compound, system, theory, remark, Hirshfeld moment of Zr [μB], net spin moment [μB]
single Zr atom on unsupported 1H-phase MoTe2 monolayer with one substitutional O at an upper-face Te site, at the highest point of the minimum-energy path through the sheet, r2SCAN+rVV10, the spin state depends on the k-mesh, 0.71, 0.0